formula & system & theory & remark & work function [eV] \\
\hline
TiSnTaSe6 & sheet, on the lattice of TiSnTaS6 & optB88-vdW & doubtful & 5.17 \\
Cr2PbGeI2 & sheet, +1.5% biaxial strain in its plane & PBE & doubtful & 4.54 \\
HfSeTe & 2D sheet & PBE & doubtful & 4.71 \\
GeBi2Se2Te2 & sheet, +2% uniaxial strain in its plane, at right angles to a shortest lattice vector, other dimensions held & optB88-vdW & doubtful & 4.72 \\
HfSnSe4 & 2D sheet, uniaxial ε = -1% along the shortest lattice translation & optB86b-vdW & - & 5.96 \\
TaSnS4 & sheet & PBE & - & 5.55 \\
ZrTaSe4 & 2D sheet, ε_biax = +3.2% in plane & LDA & - & 5.22 \\
niobium diselenide & 2D sheet, ΔL/L0 = +2.4% along the in-plane direction orthogonal to a shortest lattice vector, other dimensions clamped & PBEsol & - & 5.62 \\
NiSe & sheet, +4% biaxial strain in its plane & PBE+SOC & - & 4.54 \\
Zr2HfSnTe8 & 2D sheet & r2SCAN & - & 5.34 \\
CaSnSe2Te & 2D sheet & HSE06 & doubtful: this k-mesh is coarse for a metal & 5.51 \\
MoReS4 & 2D sheet & rSCAN & - & 4.71 \\